Simulation summary

Crystal, Space group, Functional, Density [g/cm³], Energy above competing phases [meV/atom], Cohesive energy [eV/atom]
Mg2FeH4, Cmcm, r²SCAN+rVV10, 2.89, 64, 2.78